First-principles data

| compound | system | functional | remark | result |
|---|---|---|---|---|
| (0001) face of hexagonal-phase La2O3 after hydroxylation, with OH at an areal density of 10.0 nm⁻² | N atom (in C4H13HfN2O; bonded to 2 C and Hf; accepting an H bond from O; one of 2 alike) of the adsorbed product of the step O-Hf(NMe2)3* + H2O → O-Hf(NMe2)2(OH)* + HNMe2 (earlier: Hf(NMe2)4 binds at O-H and loses NMe2 as HNMe2), adsorbed at a surface density of 0.83 × 10¹⁴ per cm² | PBEsol ΔSCF on r2SCAN+rVV10 geometries | not checked against measurements; one of several forms of this termination; the surface is metastable, as it has a lower form; the product may have lower forms; a little less sure, as it converged slowly | core-level N 1s binding-energy shift (relative to N bonded to 2 C and Hf in gaseous Hf(NMe2)4) -2.06 eV |
| Al2O3 on GaN(0001) | N atom (bonded to 4 Ga at 1.90 to 1.95 Å; 3.2 Å from the defect's centre; 1.7 Å into the GaN from the interface at the Ga face (0001) of GaN) at an N vacancy with added O (charge +1; 1.5 Å into the GaN from the interface at the Ga face (0001) of GaN) in a stack | PBEsol ΔSCF on HSE06 geometries | atoms' shifts narrowly missed their lab check; one small model of the interface; the glass has partly ordered | core-level N 1s binding-energy shift (relative to the same atom without the defect) 0.47 eV; initial-state part of the N 1s shift (relative to the same atom without the defect) 0.48 eV; final-state (screening) part of the N 1s shift (relative to the same atom without the defect) -0.01 eV |
| Al2SiO5 on (0001) GaN | N atom (bonded to 3 Ga at 1.93 to 1.95 Å and 1 Ge at 2.03 Å; bonded to the added Ge; 1.6 Å into the GaN from the interface at the Ga face (0001) of GaN) at a Ga dangling bond (backed by three N) with Ge in place of the Ga (charge 0; 0.6 Å into the GaN from the interface at the Ga face (0001) of GaN) in a stack | r2SCAN ΔSCF on HSE06 geometries | atoms' shifts narrowly missed their lab check; one small model of the interface | core-level N 1s binding-energy shift (relative to the mean line inside the GaN without the defect) 0.00 eV |
| clean Cu(100) surface | N atom (in N2; bonded to N) of reacted N2O (split into N2 (on Cu) and O (on Cu)), adsorbed at a surface density of 0.99 × 10¹⁴ per cm² | RPBE ΔSCF on r2SCAN+rVV10 geometries | not checked against measurements; other products may be lower | core-level N 1s binding-energy shift (relative to N bonded to N and O in gaseous N2O, after adding the adsorbate-free surface's work function) -8.33 eV |
| distorted, bare (100) slab of cubic TaN | N atom (bonded to 2 C and Sn; N-C 1.43 to 1.44 Å, N-Sn 2.13 Å) of intact adsorbed Sn(NMe2)4, adsorbed at a surface density of 0.65 × 10¹⁴ per cm² | PBEsol ΔSCF on r2SCAN+rVV10 geometries | not checked against measurements; the thin slab distorts; the surface is metastable, as it has a lower form; the slab is probably too thin, so it may be 0.4 eV off; at best metastable, as a reacted form is lower | core-level N 1s binding-energy shift (relative to N bonded to 2 C and Sn in gaseous Sn(NMe2)4, after adding the adsorbate-free surface's work function) -1.27 eV |
| AlN(10-10), with one OH on each top Al and one H on each top N | N atom (bonded to 2 C and Hf; one of 4 alike) of intact adsorbed Hf(NMe2)4, coverage 1.08 per nm² | r2SCAN ΔSCF on r2SCAN+rVV10 geometries | not checked against measurements; the surface is metastable, as it has a lower form; at best metastable, as a reacted form is lower | core-level N 1s binding-energy shift (relative to N bonded to 2 C and Hf in gaseous Hf(NMe2)4) -1.06 eV; initial-state part of the N 1s shift (relative to N bonded to 2 C and Hf in gaseous Hf(NMe2)4) -0.20 eV; final-state (screening) part of the N 1s shift (relative to N bonded to 2 C and Hf in gaseous Hf(NMe2)4) -0.86 eV |
| bare rutile TiO2(110) | N atom (in C6H14N; bonded to 2 C, and to Ti of the surface) of the adsorbed product of the step SiH3(NiPr2) → SiH3* + NiPr2*, coverage 0.87 per nm² | r2SCAN ΔSCF on r2SCAN+rVV10 geometries | not checked against measurements; the product may have lower forms | core-level N 1s binding-energy shift (relative to N bonded to 2 C and Si in gaseous SiH3(NiPr2)) -0.40 eV; initial-state part of the N 1s shift (relative to N bonded to 2 C and Si in gaseous SiH3(NiPr2)) 1.73 eV; final-state (screening) part of the N 1s shift (relative to N bonded to 2 C and Si in gaseous SiH3(NiPr2)) -2.13 eV |
| HfO2(001) (monoclinic, hydroxylated, bridging OH at 7.6 nm⁻²) | N atom (in C11H24HfN3; bonded to 2 C and Hf, and to Hf of the surface) of reacted HfCp(NMe2)3 (turned into C11H24HfN3 (with H from the slab, on Hf and O)), adsorbed at a surface density of 0.95 × 10¹⁴ per cm² | PBEsol ΔSCF on r2SCAN+rVV10 geometries | not checked against measurements; other products may be lower | core-level N 1s binding-energy shift (relative to N bonded to 2 C and Hf in gaseous HfCp(NMe2)3, a mean over 3 such atoms) 0.39 eV |